First-principles data

the reaction CHC* → CH* + C* on Ru/Si-terminated CsCl-type RuSi(110) precovered with 14.4 Si per nm², 0.97 nm² cell | rev-vdW-DF2 (remark: the surface itself rearranges) | breaking C–C bond length in the transition state 2.28 angstrom | imaginary frequency of the transition state (magnitude, rigid slab) 249 cm-1 | net Bader charge on the adsorbate in the activated complex -3.56 e | ΔE_ZPE‡ for the forward reaction -0.09 eV
CH3C(C)(CH2)NH2* dissociation into CH3C(CH2)NH2* and C* on Pt(111) | rev-vdW-DF2 | breaking C–C bond length in the transition state 2.11 angstrom | imaginary frequency of the transition state (magnitude, rigid slab) 401 cm-1 | net Bader charge on the adsorbate in the activated complex 0.14 e | ΔE_ZPE‡ for the forward reaction -0.07 eV
dissociation step *CHCCHCHC → *CHCHC + *CHC on the (100) facet of Ir | rev-vdW-DF2 | breaking C–C bond length in the transition state 2.16 angstrom | imaginary frequency of the transition state (magnitude, rigid slab) 323 cm-1 | net Bader charge on the adsorbate in the activated complex -0.71 e | ΔE_ZPE‡ for the forward reaction -0.11 eV